DFT results

crystal & space group & functional & σ$_{abs}$/V for a small spherical nanoparticle in water at λ = 400–700 nm [μm²/μm³] & σ$_{abs}$/V for a small spherical nanoparticle in water at λ = 700–1350 nm [μm²/μm³] \\
\hline
Mg2AgGaAl & P21/m & r2SCAN & 7.6 & 3.8 \\
YPdPb & P-62m & r2SCAN & 14 & 3.5 \\
Au3 Nb12 Pt1 & Pmmm & r2SCAN & 10 & 3.1 \\
Ti3ON & R3c & r2SCAN & 14 & 5.0 \\
La1 Sn1 & Cmmm & r2SCAN & 14 & 4.2 \\
Sc2GaSi2 & P4/mbm & r2SCAN & 10 & 4.9 \\
Ga1 Ni3 V2 & Cmmm & r2SCAN & 10 & 4.5 \\
SmPtAl & Pnma & r2SCAN & 20 & 4.8 \\
As2 Pd2 Sr1 & P4/nmm & r2SCAN & 34 & 5.2 \\
ordered TiGe$_{1.5}$Si$_{0.5}$ & C222$_{1}$ & r2SCAN & 9.9 & 5.1 \\
C2 Ga1 Mo2 Ti1 & P6$_{3}$/mmc & r2SCAN & 10 & 4.5 \\
ordered Zr$_{0.5}$Ti$_{0.5}$Mn & P4/mmm & r2SCAN & 17 & 7.5 \\